First-principles data

| formula | symmetry | system | functional | remark | mean electron mass [electron masses] |
|---|---|---|---|---|---|
| Sr2CaBr6 | C2/m | - | r²SCAN+D3(BJ) | - | 0.41 |
| HfZrMo4O16 | C2/m | uniaxially strained by +2% along [100] | r²SCAN | doubtful | 0.95 |